Tl3SeO4F (space group I4/mcm), uniaxial strain ε = -1.2% along [001] by DFT (r2SCAN) -> directionally averaged hole effective mass (harmonic mean) 0.879 m_0, total energy per atom referenced to zero strain 0.287 meV per atom, σ_uniaxial (tensile > 0) -0.338 GPa
Al2SiO5 (space group Pnnm) by DFT (r2SCAN) -> directionally averaged hole effective mass (harmonic mean) 3.190 m_0, median optical transition energy E_med 14.00 eV
carbon dioxide phase III, +2.4% strain along [100], no Poisson relaxation by r2SCAN-L -> directionally averaged hole effective mass (harmonic mean) 3.550 m_0
Al2InScCu4S4Se4 (space group C2), (100) in-plane biaxial strain of -1% by DFT (PBEsol) -> directionally averaged hole effective mass (harmonic mean) 0.443 m_0, total energy per atom referenced to zero strain 1.449 meV per atom, average in-plane normal stress (+ tensile, − compressive) -1.046 GPa
HgZn3Se2Te2 (space group Pmm2) by DFT (PBEsol) (remark: doubtful: the gap is so narrow that the bands may be inverted) -> directionally averaged hole effective mass (harmonic mean) 0.084 m_0
AgNa5As2 (space group R-3m) by DFT (r2SCAN) -> directionally averaged hole effective mass (harmonic mean) 0.555 m_0
cubic perovskite lead zirconate by r2SCAN+rVV10 (remark: doubtful) -> directionally averaged hole effective mass (harmonic mean) 1.571 m_0
Si2CO6 (space group C222) by DFT (r2SCAN) (remark: doubtful) -> directionally averaged hole effective mass (harmonic mean) 2.459 m_0
CH7P7O4 (space group Pc), under an applied pressure of 3 GPa by HSE06+D3(BJ) (remark: doubtful) -> directionally averaged hole effective mass (harmonic mean) 1.157 m_0
HgPb4SSe4 (space group R3m) by DFT (r2SCAN) (remark: doubtful) -> directionally averaged hole effective mass (harmonic mean) 0.593 m_0
AlTaO4 (aluminum tantalate) (space group P1) by DFT (PBEsol) -> directionally averaged hole effective mass (harmonic mean) 2.829 m_0
C16H14IN3Te2 (space group P1) by rVV10 (remark: doubtful) -> directionally averaged hole effective mass (harmonic mean) 2.323 m_0
C7H4F2Se (space group P2_1/m) by DFT-LDA (remark: doubtful) -> directionally averaged hole effective mass (harmonic mean) 7.361 m_0
ordered Ba0.5Ca0.5Al2Se2Te2 (space group C222), uniaxial strain ε = -0.75% along [010] by DFT (r2SCAN) -> directionally averaged hole effective mass (harmonic mean) 0.637 m_0, total energy per atom referenced to zero strain 0.218 meV per atom, σ_uniaxial (tensile > 0) -0.281 GPa
NaBeSb (space group P4/nmm) by TASK -> directionally averaged hole effective mass (harmonic mean) 0.290 m_0
ordered Mg0.5Zn1.5PbTe3 (space group Pmm2) by DFT (PBEsol) -> directionally averaged hole effective mass (harmonic mean) 0.466 m_0